First-principles data

Formula & System & Functional & Remark & Result \\
\hline
interstitial Si near the interface of SiO2 on Si(001) (model 3) & within amorphous SiO2, 1.0 Å off interface 1, attached to 3 O in charge state q = +2, to 1 H and 3 Si in charge state q = 0 & HSE & one site in one model; the defect moves or rebonds away from this site; this method missed its lab check & isotropic Si-29 hyperfine coupling of the atom with the most spin (charge state +1) -534.4 MHz \\
Si vacancy with added H near the interface of pseudomorphic Si0.75Ge0.25 on Si(001) & distance from interface 1 into the Si0.75Ge0.25: 3.4 Å & HSE & one site in one model; this method missed its lab check & isotropic Si-29 hyperfine coupling of the atom with the most spin (charge state 0) -276.4 MHz \\
Au_Si associated with H near the HfO2/SiO2/Si0.75Ge0.25(001) interface, Si0.75Ge0.25 strained to Si & 3.0 Å into the Si0.75Ge0.25 from interface 1, its upper (001) face against SiO2 & HSE & one site in one model; this method missed its lab check & isotropic Si-29 hyperfine coupling of the atom with the most spin (charge state +1) -158.5 MHz \\
a C vacancy near the interface of SiO2 on the polar faces of 4H-SiC (model 3) & 0.7 Å into the 4H-SiC from interface 2, the C face, (000-1), of 4H-SiC against SiO2, at a site bonded to 4 Si & HSE & one site in one model; this method missed its lab check & isotropic Si-29 hyperfine coupling of the atom with the most spin (charge state -1) -378.8 MHz \\
a Si vacancy near the interface of HfO2/SiO2 on Si(110) & 0.6 Å into the Si from interface 4, the lower (110) face of Si against SiO2, at a site bonded to 1 O + 3 Si & HSE & one site in one model; this method missed its lab check & isotropic Si-29 hyperfine coupling of the atom with the most spin (charge state +1) -416.9 MHz \\
interstitial oxygen near the HfO2/Si(001) heterointerface & 0.6 Å into the Si from interface 2, the lower (001) face of Si against HfO2, bonded to 2 Si at charge 0, bonded to 1 Hf + 1 Si at charge -2 & HSE & one site in one model; its rebonding leaves an atom further out short of a bond; the defect moves or rebonds away from this site; its depth differs with its charge; this method missed its lab check & isotropic Si-29 hyperfine coupling of the atom with the most spin (charge state -1) -249.0 MHz \\
a Si dangling bond (backed by two O and one Si) with added S near the interface of SiO2 on Si0.75Ge0.25(110) strained to Si & 1.4 Å into the amorphous SiO2 from interface 1 & HSE & one site in one model; the passivant also bonds to other atoms; this method missed its lab check & isotropic Si-29 hyperfine coupling of the atom with the most spin (charge state 0) -174.8 MHz \\
an O vacancy with added H near the interface of amorphous Al2O3 on amorphous SiO2 & 1.7 Å into the amorphous SiO2 from interface 1 & HSE & one site in one model; this method missed its lab check & isotropic Si-29 hyperfine coupling of the atom with the most spin (charge state 0) -483.9 MHz \\
interstitial H near the interface of Si3N4 on the polar faces of Al0.25Ga0.75N & 0.1 Å into the amorphous Si3N4 from interface 2, the N face, (000-1), of Al0.25Ga0.75N against Si3N4, bonded to 1 N at charge +1, bonded to 1 Si at charge -1 & HSE & one site in one model; the H stays a proton, with its electrons on the stack's own atoms; this method missed its lab check & isotropic Si-29 hyperfine coupling of the atom with the most spin (charge state 0) -526.7 MHz \\
V_O–F pair near the orthorhombic Hf0.5Zr0.5O2(100)/amorphous SiO2 heterointerface & 5.7 Å into the a-SiO2 from interface 1 & HSE & one site in one model; this method missed its lab check & isotropic Si-29 hyperfine coupling of the atom with the most spin (charge state 0) -1205.6 MHz \\
an O vacancy with added 2 H near the interface of SiO2 on relaxed Si0.25Ge0.75(001) & 0.0 Å into the amorphous SiO2 from interface 1 & HSE & one site in one model; the passivant doesn't stay bonded at the defect; this method missed its lab check & isotropic Si-29 hyperfine coupling of the atom with the most spin (charge state +1) -287.2 MHz \\